Compound & Symmetry & Functional & Remark & Result \\
\hline
In3 O6 Sc1 & R$\bar{3}$, rhombohedral & r2SCAN+D3(BJ) & - & hole eff. mass (directional harmonic avg.) 2.139 m_e \\
magnesium metasilicate & R32, rhombohedral & mBJ & - & hole eff. mass (directional harmonic avg.) 3.342 m_e \\
Cs1 K1 O2 Tl2 & Cm, monoclinic & r2SCAN+D3(BJ) & doubtful & hole eff. mass (directional harmonic avg.) 2.214 m_e \\
Be2 Br5 Cl1 Cs2 & Cm, monoclinic & DFT-r2SCAN & - & hole eff. mass (directional harmonic avg.) 3.421 m_e; highest Γ-point phonon frequency of the simulation cell 558.6 cm-1; enthalpy of mixing ΔH$_{mix}$ from the C2/m end members CsBeCl$_{3}$ and CsBeBr$_{3}$ -2.442 meV/atom \\
As1 Ge1 Na1 & P6$_{3}$mc, hexagonal & v2-sregTM & - & hole eff. mass (directional harmonic avg.) 0.359 m_e \\
Al5 As2 P1 Sb2 & R3m, rhombohedral & DFT-PBEsol & - & hole eff. mass (directional harmonic avg.) 0.232 m_e; Hill-averaged shear modulus G$_{H}$ 35.08 GPa; VRH Young's modulus 89.15 GPa; second-order elastic constant C$_{11}$ 117.0 GPa; second-order elastic constant C$_{12}$ 40.37 GPa \\
As1 Sb1 Si1 Zn1 & Cc, monoclinic & DFT-r2SCAN & - & hole eff. mass (directional harmonic avg.) 0.150 m_e \\
Cd2 Pb2 S3 Se1 & C2, monoclinic & DFT-r2SCAN & - & hole eff. mass (directional harmonic avg.) 0.372 m_e \\